Computed values

| Formula | Case | Method | Remark | Average As nearest-neighbor distance [Å] | As off-center displacement [Å] | Mean nearest-neighbour distance at the substitution site in the pristine host [Å] |
|---|---|---|---|---|---|---|
| As-substituted 2H-WS₂ (P63/mmc, 1.56% of S replaced, N_As = 5.7×10²⁰ cm⁻³) | bulk layered crystal, periodic array of neutral dopants, at the undoped r2SCAN+rVV10 lattice, site symmetry 3m | r2SCAN+rVV10 | not checked against measurements | 2.540 | 0.19 | 2.409 |